At the DFT (PBE) level, NbWSSe3 (space group Pmm2) shows an electronic density of states near the Fermi level (within about 0.4 eV) of 0.415 states/eV per atom. At the rev-vdW-DF2 level, a neutral Te-on-Nb antisite in WNbSe3Te (space group P3m1) (24-atom cell) shows an electronic density of states near the Fermi level (within about 0.4 eV) of 0.323 states/eV per atom. At the DFT (PBEsol) level, TaTi3Ge2Si6 (space group C2, monoclinic) shows an electronic density of states near the Fermi level (within about 0.4 eV) of 0.299 states/eV per atom. At the DFT-LDA level, a Mg dopant on a Si site (Mg_Si) (site 1 of 8) in Ge2Si4C (space group Cm, monoclinic) (1 in 16) shows an electronic density of states near the Fermi level (within about 0.4 eV) of 0.130 states/eV per atom. According to r2SCAN+D3(BJ)-ATM, Zr2CN (space group P4/mmm) has an electronic density of states near the Fermi level (within about 0.4 eV) of 0.240 states/eV per atom, a polycrystalline shear modulus in the Voigt-Reuss-Hill approximation of 184.1 GPa, a Young's modulus E in the Hill approximation of 444.4 GPa and an alloy formation enthalpy from the Fm-3m parent compounds ZrN and ZrC of -54.17 meV/atom. According to DFT (PBEsol), Mg substituting for Ga (site 1 of 6) in Ga6N3P2As (space group P3m1) (5.56% Mg) has an electronic density of states near the Fermi level (within about 0.4 eV) of 0.106 states/eV per atom. According to DFT (PBE), palladium silicide (space group Pnma, orthorhombic) has an electronic density of states near the Fermi level (within about 0.4 eV) of 0.198 states/eV per atom. At the AM05 level, ordered Sr0.5Ca0.5AlO3 (space group P4/mmm, tetragonal) (remark: doubtful) shows an electronic density of states near the Fermi level (within about 0.4 eV) of 0.600 states/eV per atom. According to r2SCAN meta-GGA, a Ta dopant on a Hf site (Ta_Hf) (next to 6 C) in Hf4C3N (space group Pm-3m, cubic) (1 in 16) has an electronic density of states near the Fermi level (within about 0.4 eV) of 0.179 states/eV per atom. At the DFT (PBEsol) level, a Sb dopant on a Sn site (Sb_Sn) (site 2 of 2) in SnGe2 (space group P3m1, trigonal) (1 in 8) shows an electronic density of states near the Fermi level (within about 0.4 eV) of 0.151 states/eV per atom. At the r2SCAN meta-GGA level, a neutral Hf interstitial in HfTiSi2 (space group P21/m) (32-atom cell) shows an electronic density of states near the Fermi level (within about 0.4 eV) of 0.352 states/eV per atom. According to r2SCAN meta-GGA, a neutral native Ir interstitial (Ir_i) in hexagonal close-packed iridium (36-atom cell) has an electronic density of states near the Fermi level (within about 0.4 eV) of 1.096 states/eV per atom. According to DFT (PBE), D022 VAl3 (space group I4/mmm) has an electronic density of states near the Fermi level (within about 0.4 eV) of 0.287 states/eV per atom. At the DFT-LDA level, a B dopant on a C site (B_C) in Ti5C2N3 (space group R-3m, rhombohedral) (25% B) shows an electronic density of states near the Fermi level (within about 0.4 eV) of 0.348 states/eV per atom. According to DFT (PBE), an atomically thin sheet of ordered W0.5Mo0.5Te0.75Se1.25 has an electronic density of states near the Fermi level (within about 0.4 eV) of 0.240 states/eV per atom. At the DFT (PBE) level, δ′-niobium nitride (space group P63/mmc, hexagonal) shows an electronic density of states near the Fermi level (within about 0.4 eV) of 0.208 states/eV per atom. According to DFT (PBEsol), barium iron niobate (space group P4/mmm, tetragonal) (remark: not the ground state) has an electronic density of states near the Fermi level (within about 0.4 eV) of 0.224 states/eV per atom, an electron spin polarization in an energy window around EF of -37.29 % and a largest atomic spin magnetic moment of 3.121 Bohr magnetons. According to r2SCAN meta-GGA, a neutral vacant Ga site (Va_Ga) in ScGaAl2P4 (space group P4/mmm, tetragonal) (under +3% of biaxial strain in the (001) plane, 32-atom cell) has an electronic density of states near the Fermi level (within about 0.4 eV) of 0.335 states/eV per atom. At the r2SCAN+rVV10 level, Ti2VMoSi8 (space group C222, orthorhombic) shows an electronic density of states near the Fermi level (within about 0.4 eV) of 0.336 states/eV per atom and an alloy formation enthalpy from the F222 parent compounds TiMoSi4 and TiVSi4 of 0.067 meV/atom. According to DFT (PBE), neutral antisite Al on the P sublattice (Al_P) in ordered Ga0.5Al0.5P0.5Sb0.5 (space group R3m, rhombohedral) (28-atom cell) has an electronic density of states near the Fermi level (within about 0.4 eV) of 0.213 states/eV per atom. At the DFT (PBE) level, sodium iron arsenide (space group P4/nmm, tetragonal) (remark: doubtful) shows an electronic density of states near the Fermi level (within about 0.4 eV) of 0.651 states/eV per atom. According to r2SCAN meta-GGA, ε-Fe2N-type ditungsten carbide has an electronic density of states near the Fermi level (within about 0.4 eV) of 0.528 states/eV per atom. At the r2SCAN meta-GGA level, VSSe (space group P3m1, trigonal) shows an electronic density of states near the Fermi level (within about 0.4 eV) of 0.239 states/eV per atom, an electron spin polarization in an energy window around EF of -18.49 % and a largest atomic spin magnetic moment of 1.044 Bohr magnetons. At the DFT-LDA level, a Pd dopant on a Ni site (Pd_Ni) in IrCo2NiAl4 (space group P4/mmm, tetragonal) (1 in 4) shows an electronic density of states near the Fermi level (within about 0.4 eV) of 0.471 states/eV per atom and a largest atomic spin magnetic moment of 0.001 Bohr magnetons.